Simulation summary

Task: estimate the r2SCAN meta-GGA result for Y substituting for Ti in NiAs-type TiSe in P63/mmc (1 in 18).
Answer: mean density of states in a window of roughly ±0.4 eV centred on EF 0.707 states/eV per atom

Task: estimate the optB88-vdW result for P substituting for As in BaRh2SnAs in I4mm (1 in 5).
Answer: mean density of states in a window of roughly ±0.4 eV centred on EF 0.488 states/eV per atom

Task: estimate the DFT (PBEsol) result for P substituting for N in MgTi4InN2 in P-6m2 (1 in 8).
Answer: mean density of states in a window of roughly ±0.4 eV centred on EF 0.581 states/eV per atom

Q: What does BEEF-vdW give for an Al substitutional on Zn (AlZn) in Zn4Ru in #87 (1 in 20)?
A: The mean density of states in a window of roughly ±0.4 eV centred on EF is 0.387 states/eV per atom.

Q: What does DFT-LDA give for SnSiTe3 in #162?
A: The mean density of states in a window of roughly ±0.4 eV centred on EF is 0.358 states/eV per atom.

Task: estimate the optB86b-vdW result for GaPd2Mg in #123 (remark: doubtful).
Answer: mean density of states in a window of roughly ±0.4 eV centred on EF 0.365 states/eV per atom

Task: estimate the r²SCAN+SOC result for a neutral Nb-on-W antisite defect (NbW) (next to 2 Nb, 2 Ta and 4 W) in ordered Ta0.6Nb0.4W in #10 (40-atom cell).
Answer: mean density of states in a window of roughly ±0.4 eV centred on EF 0.794 states/eV per atom

Task: estimate the MS1 result for Pt5Al3 in Pbam.
Answer: mean density of states in a window of roughly ±0.4 eV centred on EF 0.287 states/eV per atom

Q: What does r2SCAN meta-GGA give for Fe3Co2Ga3 in R3m (remark: doubtful)?
A: The mean density of states in a window of roughly ±0.4 eV centred on EF is 0.699 states/eV per atom and the highest spin moment of any atom is 2.937 μB.

Q: What does HSE06 hybrid DFT give for a neutral Pd-on-Au antisite defect (PdAu) (8-fold site) in Au4PdSr in #187 (36-atom cell) (remark: doubtful)?
A: The mean density of states in a window of roughly ±0.4 eV centred on EF is 0.194 states/eV per atom.

Task: estimate the r²SCAN+D3(BJ) result for a neutral Ca interstitial in CaIn2Bi in P4/mmm (32-atom cell).
Answer: mean density of states in a window of roughly ±0.4 eV centred on EF 0.392 states/eV per atom

Q: What does DFT (PBEsol) give for Bi2Au6In3Sb in #8 (remark: doubtful)?
A: The mean density of states in a window of roughly ±0.4 eV centred on EF is 0.368 states/eV per atom.

Task: estimate the HSE06 hybrid DFT result for a neutral Y-on-Rh antisite defect (YRh) (site 2 of 3) in Rh4YLa2Sb3 in #115 (30-atom cell).
Answer: mean density of states in a window of roughly ±0.4 eV centred on EF 0.418 states/eV per atom

Q: What does HSE06 hybrid DFT give for CoRuMg2Sb2 in #15?
A: The mean density of states in a window of roughly ±0.4 eV centred on EF is 0.385 states/eV per atom, the degree of spin polarisation around EF is -5.99 % and the highest spin moment of any atom is 1.237 μB.

Task: estimate the HSE06 hybrid DFT result for a Zn substitutional on Al (ZnAl) in AlCuCaBa in #160 (1 in 7).
Answer: mean density of states in a window of roughly ±0.4 eV centred on EF 0.750 states/eV per atom

Q: What does DFT (PBEsol) give for a neutral Ca-on-Sr antisite defect (CaSr) (site 2 of 2) in ZnCa4Sr3 in #123 (32-atom cell)?
A: The mean density of states in a window of roughly ±0.4 eV centred on EF is 1.179 states/eV per atom.

Q: What does optB88-vdW give for a P substitutional on Se (PSe) (site 2 of 2) in Zr3S3Se2Te in #156 (7.14% P)?
A: The mean density of states in a window of roughly ±0.4 eV centred on EF is 0.173 states/eV per atom.

Task: estimate the DFT-LDA result for Co7Ti4Ge6 in #229.
Answer: mean density of states in a window of roughly ±0.4 eV centred on EF 0.762 states/eV per atom

Task: estimate the HSE06 hybrid DFT result for CoIrLaSi2 in #119.
Answer: mean density of states in a window of roughly ±0.4 eV centred on EF 0.274 states/eV per atom

Task: estimate the MGGAC result for a neutral Pt vacancy (VPt) (site 1 of 4) in Pt9Ti2Ge in #123 (24-atom cell) (remark: doubtful: the average over energy may be far from the value at the Fermi level itself, and can even change the other way).
Answer: mean density of states in a window of roughly ±0.4 eV centred on EF 0.458 states/eV per atom

Q: What does vdW-DF2 give for a W substitutional on Zr (WZr) (site 1 of 2) in NbZr2Hf2N5 in #5 (1 in 6)?
A: The mean density of states in a window of roughly ±0.4 eV centred on EF is 0.330 states/eV per atom.

Q: What does N12 give for SnAlCuAg2 in #42?
A: The mean density of states in a window of roughly ±0.4 eV centred on EF is 0.382 states/eV per atom.

Task: estimate the vdW-DF-cx result for Cu4Rh3 in #139.
Answer: mean density of states in a window of roughly ±0.4 eV centred on EF 1.004 states/eV per atom

Q: What does HSEsol give for a neutral native Ti interstitial (Ti_i) in Ti4N3 in #65 (28-atom cell)?
A: The mean density of states in a window of roughly ±0.4 eV centred on EF is 0.367 states/eV per atom.